MoHgF6 (P6_3/mmc, no. 194) was studied in r2SCAN+rVV10 (remark: doubtful: it includes the strain energy of another functional's geometry), where its total-energy difference E − E_R-3 equals 1.94 meV atom⁻¹. Ba2LuBiO6 (Fm-3m) was studied in SCAN, where its total-energy difference E − E_R-3 equals 3.76 meV atom⁻¹. Within DFT-HSE06, Bi2Sr3 (P-3m1, no. 164) (remark: doubtful: it includes the strain energy of another functional's geometry) is found to have a total-energy difference E − E_R-3 of 26.87 meV atom⁻¹. RbGeCl3 (Amm2, no. 38) was studied in PET-MAD-S 1.6 (machine-learned potential), where its total-energy difference E − E_R-3 equals -9.84 meV atom⁻¹. Within RPA@r2SCAN, AgPtF6 (R-3, no. 148) (initially P-1) is found to have a total-energy difference E − E_R-3 of 0.05 meV atom⁻¹.